Calculations on an O atom (bonded to 1 In and 2 Ga; 3.07 Å from the defect) at interstitial H (charge -1; as a hydroxyl; nearest metals Zn at 2.6 Å, Ga at 2.6 Å, Ga at 2.7 Å, In at 3.3 Å and In at 3.3 Å) in amorphous phase of In-Ga-Zn-O with 1:3:2 cation stoichiometry with LAK on r2SCAN geometries (remark: such values missed their lab check; a learned potential made the glass; metals trap two of the electrons, and in HSE06 such forms are almost never as stable as charge +1; the sign means little, as η is near 1) yield a C_Q (e²qQ/h) of ¹⁷O of -2.51 MHz.

Calculations on an O atom (bonded to 1 In and 3 Zn at 1.88 to 2.20 Å) in low-density amorphous InGaZnO4 (5.24 g/cm³) (no defects, quench #3) with LAK on r2SCAN geometries (remark: such values missed their lab check; a learned potential made the glass) yield a C_Q (e²qQ/h) of ¹⁷O of -2.35 MHz.

Calculations on an O atom (bonded to 3 In and 1 Zn; 3.80 Å from the defect) at an O vacancy holding one H (charge +1; as H on metal; the missing O was bonded to 2 In, 1 Ga and 1 Zn; nearest metals Zn at 2.0 Å, In at 2.1 Å, Ga at 2.3 Å, In at 2.5 Å and Zn at 3.2 Å) in amorphous In-Ga-Zn oxide (In:Ga:Zn = 3:1:2) with r2SCAN meta-GGA (remark: such values missed their lab check; a learned potential made the glass) yield a C_Q (e²qQ/h) of ¹⁷O of 1.87 MHz and a quadrupolar asymmetry of 0.40.

Calculations on an O atom (bonded to 3 Ga at 1.83 to 2.19 Å) (the higher in coupling of 2 such) in non-crystalline Ga2O3 (no defects, quench #3) with r2SCAN with semicore states (remark: such values missed their lab check; a learned potential made the glass) yield a C_Q (e²qQ/h) of ¹⁷O of 4.97 MHz.

Calculations on an O atom (neighbours Ga at 1.80 Å (which has 4 O), Ga at 1.90 Å (5 O), In at 2.04 Å (5 O); 3.96 Å from the defect) at interstitial H (charge -1; as H on metal; nearest metals Ga at 1.7 Å, In at 1.7 Å, Ga at 2.6 Å, In at 2.9 Å and In at 3.4 Å) in In-Ga-O in the amorphous phase (In:Ga at. ratio 3:1) with r2SCAN meta-GGA (remark: such values missed their lab check; a learned potential made the glass; usually not the lowest form at this charge; includes a lasting rearrangement of the glass) yield a C_Q (e²qQ/h) of ¹⁷O of 5.16 MHz and a quadrupolar asymmetry of 0.53.

Calculations on an O atom (bonded to 3 Ga at 1.81 to 1.93 Å) (the higher in coupling of 2 such) in amorphous In-Ga oxide (In:Ga = 1:5) (defect-free, quenched sample 2) with LAK on r2SCAN geometries (remark: such values missed their lab check; a learned potential made the glass) yield a C_Q (e²qQ/h) of ¹⁷O of 4.85 MHz.

With HSE06 on r2SCAN geometries, we obtain for an O atom (bonded to 1 In, 1 Ga and 1 Zn; 2.89 Å from the defect) at an O vacancy holding one H (charge +1; as H on metal; the missing O was bonded to 2 In, 1 Ga and 1 Zn; nearest metals In at 2.1 Å, In at 2.3 Å, Ga at 2.3 Å, Zn at 3.0 Å and Zn at 3.4 Å) in amorphous In-Ga-Zn oxide (In:Ga:Zn = 2:1:3) (remark: such values missed their lab check; a learned potential made the glass) a C_Q (e²qQ/h) of ¹⁷O of 4.69 MHz.

Calculations on an O atom (bonded to 4 In; 2.80 Å from the defect) at an O vacancy holding two H (charge +2; as one H on metal and a hydroxyl; the missing O was bonded to 3 In; nearest metals In at 2.1 Å, In at 2.1 Å, In at 2.3 Å, In at 3.4 Å and In at 3.6 Å) in In-Zn-O in the amorphous phase (In:Zn at. ratio 5:1) with HSE06 on r2SCAN geometries (remark: such values missed their lab check; a learned potential made the glass; includes a lasting rearrangement of the glass) yield a C_Q (e²qQ/h) of ¹⁷O of 1.26 MHz.